Simulation summary

1. AuLi [Pm-3m], on the lattice of AuMg: MS2 calculated band gap 0.00 eV
2. AuSi4 [Ccce]: PBE calculated band gap 0.00 eV
3. Sc3GaN4 [P4/mmm], +2.4% shear strain between [100] and [001]: MS2 calculated band gap 0.53 eV
4. SnZnSe2 [P4mm]: MS2 calculated band gap 0.00 eV
5. monoclinic LaYRu₄Sb₄ [C2/m]: RPBE calculated band gap 0.00 eV
6. cubic AgS [F-43m]: LDA calculated band gap 0.00 eV
7. monoclinic SnWO₅ [Cm], +1.5% (001) biaxial strain: HSE06 calculated band gap 3.73 eV
8. monoclinic Y₂GeSiO₇ [Cm], uniaxial strain ∥ [001]: +0.75%: PBE calculated band gap 4.40 eV